Ge substituting for one Mo atom at a depth of 4.4 Å in Mo(110) by rev-vdW-DF2 (remark: this method missed its lab check on pure metals) => substitution energy (Ge taken from solid Ge, Mo returned to solid Mo) 0.06 eV
SiGe (F-43m) with 6.25% of the Ge atoms replaced by C (1.5×10²¹ cm⁻³), ordered alloy, periodic array of neutral dopants, at the undoped r2SCAN lattice, no spin-orbit coupling by HSE06 on r²SCAN geometries (remark: not checked against measurements) => energy of the conduction valley at L relative to the band edge (undoped host) 0.426 eV